[r2SCAN+rVV10] low-density SiO2 glass, one H2O molecule, single-cell bottleneck, center-to-nearest-atom distance 3.04 Å in the pristine glass, closest approach 2.51 Å between H and O (remark: not checked against measurements; the glass is a bond-switching model; one of the path's saddles is unconfirmed, so the barrier may be too low; a lower path may be missing): permeation energy barrier ΔE_perm (top of the easiest pathway through the glass, with the free gas as zero) = -0.28 eV, activation energy for diffusion, from the most stable site to the top of the easiest path through the glass = 0.28 eV, zero-point energy correction to the permeation barrier = 0.04 eV
[PBE0-D3(BJ) on r2SCAN+rVV10 geometries] organosilicate glass (SiCOH) with two methyl groups to three Si (modelled as Si27C18O45H54), one H2O molecule, at one cell's bottleneck, centred 2.37 Å from the nearest atom of the undisturbed glass, closest contact H to H 2.08 Å (remark: not checked against measurements; the glass is a bond-switching model; a lower path may be missing): permeation energy barrier ΔE_perm (top of the easiest pathway through the glass, with the free gas as zero) = -0.17 eV, activation energy for diffusion, from the most stable site to the top of the easiest path through the glass = 0.33 eV